| Formula | Space group | Case | Method | Remark | Result |
|---|---|---|---|---|---|
| triclinic ordered Sn0.8Ge0.2S0.9Se0.1 | P1, no. 1 | neutral Sn-on-Ge antisite (next to 5 S and 1 Se), 40 atoms per supercell | DFT-LDA | doubtful: the k-points may have missed a band edge, or a crossing of bands | theoretical energy gap between occupied and unoccupied states 0.054 eV |
| rhombohedral MoAl5 | R-3c, no. 167 | W incorporated on the Mo sublattice, on 1 of 8 sublattice sites | r2SCAN+SOC | - | density of states N(E) averaged over approximately EF ± 0.4 eV 0.244 states/eV per atom |